ordered Ba$_{0.75}$Ca$_{0.25}$ in #225, on the lattice of Ba3Sr / PBEsol / e-ph coupling constant 0.498 / electronic mean free path at room temperature 3.577 nm
Be5Pd in F-43m / PBEsol / e-ph coupling constant 0.247 / electronic mean free path at room temperature 12.17 nm
InCu$_{2}$Hf in #225 / PBEsol (remark: doubtful: two programs disagree under PBEsol) / e-ph coupling constant 0.287
AlV in #65 / r2SCAN / e-ph coupling constant 0.250 / electronic mean free path at room temperature 10.05 nm
In$_{3}$AuBa$_{2}$ in #8 / PBEsol / e-ph coupling constant 0.820 / electronic mean free path at room temperature 2.361 nm
ZnZr in #123 / PBEsol (remark: doubtful) / e-ph coupling constant 0.107 / electronic mean free path at room temperature 16.09 nm
Ba2ZrNbO6 in Fm-3m, at 2 GPa / PBEsol / e-ph coupling constant 0.178 / electronic mean free path at room temperature 16.00 nm
InTi$_{3}$B in #221 / r2SCAN / e-ph coupling constant 0.387 / electronic mean free path at room temperature 3.089 nm
Mo$_{5}$Ta in #12 / r2SCAN / e-ph coupling constant 0.295 / electronic mean free path at room temperature 16.17 nm
ordered Hf$_{0.5}$Zr$_{1.5}$CN in #65 / r2SCAN / e-ph coupling constant 0.481 / electronic mean free path at room temperature 8.866 nm
LuSi in Cmcm, on the lattice of ScSi / PBEsol / e-ph coupling constant 0.234 / electronic mean free path at room temperature 10.44 nm
AlAgLaSr in #216, on the lattice of SrLaAgSn / r2SCAN / e-ph coupling constant 0.606 / electronic mean free path at room temperature 3.515 nm
Ba2SiGe in Amm2 / r2SCAN (remark: doubtful) / e-ph coupling constant 0.165 / electronic mean free path at room temperature 10.86 nm
MoTa$_{3}$ in #10 / PBEsol / e-ph coupling constant 0.675 / electronic mean free path at room temperature 5.026 nm
HfSi in Cmcm / r2SCAN / e-ph coupling constant 0.168 / electronic mean free path at room temperature 20.44 nm
ordered WVSi$_{1.5}$Ge$_{0.5}$ in #6 / r2SCAN / e-ph coupling constant 0.432 / electronic mean free path at room temperature 4.889 nm
NbTi$_{2}$Ge$_{6}$ in #21 / r2SCAN / e-ph coupling constant 0.302 / electronic mean free path at room temperature 9.727 nm
ZrSi in #63 / PBEsol / e-ph coupling constant 0.229 / electronic mean free path at room temperature 10.40 nm
CuNiLuLa in #38 / r2SCAN / e-ph coupling constant 0.617 / electronic mean free path at room temperature 3.337 nm
Zr4InO2Se in P-6m2 / PBEsol (remark: doubtful) / e-ph coupling constant 1.287
Sc3SnC in Pm-3m / PBEsol / e-ph coupling constant 0.174 / electronic mean free path at room temperature 8.686 nm
AlGaNAs in #17, -2% biaxial strain in the (010) plane / r2SCAN (remark: doubtful) / e-ph coupling constant 0.288 / electronic mean free path at room temperature 10.63 nm
AgPtZr$_{6}$ in #200 / r2SCAN / e-ph coupling constant 0.840 / electronic mean free path at room temperature 1.977 nm
AlLa$_{3}$O in #221, +2.25% shear strain between [110] and [001] / r2SCAN / e-ph coupling constant 0.309 / electronic mean free path at room temperature 8.155 nm
Al$_{2}$V in #65, on the lattice of TiAl2 / PBEsol / e-ph coupling constant 0.441 / electronic mean free path at room temperature 3.114 nm
CuMoTi$_{2}$ in #225 / r2SCAN / e-ph coupling constant 0.337 / electronic mean free path at room temperature 5.583 nm
NiPtMo$_{2}$ in #25, on the lattice of Mo2PtAg / PBEsol / e-ph coupling constant 0.474 / electronic mean free path at room temperature 3.603 nm
LaNi4Si in Cmmm / PBEsol / e-ph coupling constant 0.370 / electronic mean free path at room temperature 4.838 nm
K2HfRuO6 in Fm-3m, on the lattice of K2NbRuO6 / PBEsol / e-ph coupling constant 0.126 / electronic mean free path at room temperature 14.37 nm
La2InSi2 in Immm / r2SCAN / e-ph coupling constant 0.503 / electronic mean free path at room temperature 5.021 nm
Pd in #225, +1.6% biaxial strain in the (110) plane, other dimensions held / r2SCAN / e-ph coupling constant 0.425 / electronic mean free path at room temperature 6.954 nm
ScSi$_{2}$ in #63 / PBEsol / e-ph coupling constant 0.377 / electronic mean free path at room temperature 8.987 nm